Simulation summary

Calculations on the (110) face of tetragonal sodium tetrahydroborate (P42/nmc) (9.0-Å-thick slab) with hybrid DFT (HSE06) yield an electron affinity of 0.70 eV.

Calculations on the (10-10) face of LaY2ScIn4 (R-3m) (7.6-Å-thick slab) with DFT (r2SCAN) yield a density of states within about 0.2 eV of the Fermi level of 0.630 states/eV per atom.